Computed values

At the r2SCAN+D3(BJ) level, NSe2 in Im-3 shows a crystal density of 4.114 g/cm³, a mean NN distance of 1.711 Å, a unit-cell parameter a of 9.409 Å and a mean first-shell distance at the Se site of 1.711 Å. According to HSE06+D3, xenon (Xe) in Im3̄m, No. 229 has a crystal density of 3.001 g/cm³, a mean NN distance of 4.553 Å, a unit-cell parameter a of 5.257 Å and a Xe-site bond length averaged over the 8 nearest neighbours of 4.553 Å. Experimentally, Xe (fcc, Fm-3m) has a density of 3.77 g/cm³. According to DFT-r2SCAN, intermetallic RhCo₃Ni₂ in Amm2, No. 38 has a crystal density of 9.720 g/cm³, a mean NN distance of 2.463 Å, a unit-cell parameter a of 4.082 Å, a unit cell dimension b of 2.563 Å, a unit-cell edge length c of 12.97 Å and a Rh-site bond length averaged over the 12 nearest neighbours of 2.544 Å. At the DFT-r2SCAN level, intermetallic MgZrIrRh in P4̄2m, No. 111 shows a crystal density of 10.50 g/cm³, a mean NN distance of 2.748 Å, a unit-cell parameter a of 6.441 Å, a unit-cell edge length c of 6.263 Å and an Ir-site bond length averaged over the 8 nearest neighbours of 2.764 Å.